First-principles data

interstitial O diffusion along the Σ3 (112)[1-10] symmetric tilt boundary of CsCl-type IrAl
functional: RPBE
remark: not checked against measurements
segregation energy relative to the same defect in bulk IrAl (negative = favourable): -1.60 eV